Simulation summary

compound	system	theory	remark	out-of-plane IR intensity per cell [km/mol]
(101) surface of α-cristobalite SiO₂ with 4.9 Q³ silanols/nm²	band of the Si-O stretch of O bonded to Al and Si (mixed with the Al-O stretch of O bonded to Al and Si; one mode per cell) at the reacting site after the step O-SiMe3* + Al2Me6 → O-Al2Me5* + SiMe4 (earlier: SiMe3(NMe2) binds at O-H and loses NMe2 as HNMe2), cell area 1.6 nm²	r2SCAN+rVV10	not checked against measurements; the product may have lower forms	310